Simulation summary

At the r2SCAN molecular dynamics level, the recoil ejection of RuCl from the surface of clean Ru(0001) surface after addition of 4.0 Cl/nm² (kick along the outward normal to the group fragment of 1 Ru and 1 Cl as a whole with ligands that it shared with its neighbours, which has 9 Ru-Ru and 2 Cl-Ru bonds to the surface and whose Ru lies 1.95 Å below the highest atom, 0.76 nm² cell at 0 K, one trajectory after a recoil of 9.425 eV) shows a rise of the fragment of 1 Ru and 1 Cl (at 15.32 fs) of 0.54 Å, a rise of the fragment of 1 Ru and 1 Cl (at 31.47 fs) of 1.06 Å, a rise of the fragment of 1 Ru and 1 Cl (at 48.91 fs) of 1.57 Å, a rise of the fragment of 1 Ru and 1 Cl (at 69.03 fs) of 2.08 Å, a rise of the fragment of 1 Ru and 1 Cl (at 88.5 fs) of 2.50 Å and a rise of the fragment of 1 Ru and 1 Cl (at 119.14 fs) of 3.05 Å.